DFT results

Crystal	Case	Method	Remark	Lower bound on log10 of the ratio of uptake rates, Ru(10-10) to SiOCH, at 150 °C	Upper limit of the common logarithm of the uptake rate on Ru(10-10) divided by that on SiOCH, 150 °C
pristine Ru(10-10) against a methylated amorphous SiO2 model of SiOCH bearing 2.8 Si-CH3 and 1.4 OH groups per nm²	initial uptake of bis(ethylcyclopentadienyl)ruthenium with no inhibitor, p_precursor = 10 Pa	transition-state theory on rev-vdW-DF2//r2SCAN+rVV10 (no better than guessing on published processes)	this method missed its lab check on sticking probabilities; first steps on ideal surfaces, not a film's selectivity; one patch of a glass that a learned potential made; the limits are for a further step that takes 1 s or no time; the slab may have a lower form; this approach missed its lab check on selectivity; uptake on Ru(10-10) may be too high; uptake on SiOCH may be too high	19.1	22.0